First-principles data

| Formula | Space group | Case | Method | Remark | Work function [eV] | experiment |
|---|---|---|---|---|---|---|
| LaI₂ | I4/mmm | 2D form, 3 ML | PBEsol+D3(BJ) | - | 3.90 | - |
| β-FeB | Pnma | (010) surface, 8.8 Å film | PW91 | - | 4.79 | FeB (Pnma): work function 3.6 eV |
| LaY(112̄0) surface | P3m1 | 7.4 Å thick film | vdW-DF2 | - | 2.17 | - |
| Co4SiGe3 | Cm | (010) surface, 3.6 Å film | DFT-PBE | - | 4.47 | - |
| TiSi2-type TiGe₂(001) surface | - | 11.0 Å thick film | DFT (LDA) | - | 4.37 | - |
| Ti | - | slab model of the (0001) surface, roughly 12 Å in thickness, outermost Ti sites occupied by Ta | DFT-PBEsol | - | 3.49 | - |
| ScNbS₄ | P2/m | 2D form, 2 ML | DFT-PBE | - | 6.24 | - |
| HfTe₂ | P3̄m1 | 2D form, 1-layer | DFT-r2SCAN | - | 4.78 | - |
| L10 MnGa | P4/mmm | (101) surface, 6.5 Å film | DFT-PBE | - | 4.54 | - |
| Li | - | slab model of the (0001) surface, roughly 10 Å in thickness, outermost Li sites occupied by Ag | DFT-PBE | - | 4.00 | - |
| WSi₂ | - | slab model of the (001) surface, roughly 8 Å in thickness, outermost Si sites occupied by Ge | DFT-PBEsol | - | 4.51 | - |
| SrSnP | - | slab model of the (001) surface, roughly 9 angstroms thick, using the ordered phase's crystallographic axes | WC | doubtful | 4.60 | - |